- C10H14ClN5O4 (P21/m): r2SCAN+rVV10 average Bader charge of C 0.79 e, average Bader charge of H 0.32 e, average Bader charge of O -1.28 e, average Bader charge of N -1.30 e, average Bader charge of Cl -0.78 e
- tetragonal silver zinc fluoride AgZn2F6 (P42/mnm, tetragonal): r²SCAN mean Bader atomic volume of silver 15.0 Å3, mean Bader atomic volume of zinc 8.7 Å3, mean Bader atomic volume of fluorine 13.3 Å3
- monoclinic barium indium germanide Ba2InGe3 (Cm, monoclinic): r²SCAN L* 71, CIELAB a* (+ red, − green) -2, colour coordinate b* -2, chroma in the CIE L*a*b* colour space 3
- Fr2RbTaTe4 (I-42m): r2SCAN+rVV10 cell volume per atom 46.7 A^3/atom